First-principles data

We ran transition-state theory on r²SCAN+rVV10 on the reaction O-[C3H9Si]* + MoCl5 → O-MoCl4* + [C3H9Si]Cl at a full inhibitor layer of (dimethylamino)trimethylsilane (bound by SiMe3(NMe2) + H* → SiC3H9* + C2H7N; 2.8 per nm²), less one molecule per cell, on amorphous SiO₂ surface bearing 4.1 OH groups per nm² (1.45 nm² supercell, gas pressure 10 Pa) (remark: not checked against measurements; an unconfirmed saddle; one patch of a glass that a learned potential made; the slab has a lower form; with estimated vibrations) and found that its log10 A (s⁻¹), reaction from the adsorbed state, 400 °C is 12.1 and its log10 of the forward rate constant from the adsorbed state (s⁻¹) at 400 °C is -1.2.
When the reaction [C6H13S]* + Hf(NMe2)4 → NMe2* + [C6H13S]Hf(NMe2)3 (Hf(NMe2)4 = tetrakis(dimethylamido)hafnium) at a full inhibitor layer of hexanethiol (bound by HexSH → C6H13S* + ½ H2; 6.1 per nm²), less one molecule per cell, on bare tungsten(110) (1.48 nm² supercell, gas pressure 10 Pa) is calculated with transition-state theory on r²SCAN+rVV10 (remark: not checked against measurements; from a constrained structure, not a true saddle; the reference layer relaxed to a lower form; with estimated vibrations), the log10 A (s⁻¹), reaction from the adsorbed state, 250 °C is 8.5 and the log10 of the forward rate constant from the adsorbed state (s⁻¹) at 250 °C is -51.6.